Within r²SCAN+rVV10, Hg substituting for Al in Pt2CuAl [P4/mmm] (1 in 8) is found to have a substitution energy of 2.59 eV.
The point defect Fe_Ru in Ru2SrGeP [#107] (1/10 substitution) was studied in optPBE-vdW (remark: doubtful: it includes the strain energy of another functional's geometry), where its substitution energy equals 0.50 eV.
The point defect Se_As (site 2 of 2) in In4P2AsSb [#8] (1/4 substitution) was studied in r²SCAN+D3(BJ) (remark: doubtful), where its substitution energy equals 0.05 eV.
The point defect Hg_In (site 1 of 4) in Al2GaIn4N7 [#8] (1/8 substitution) was studied in MACE-MPA-0 (machine-learned potential), where its substitution energy equals 2.98 eV.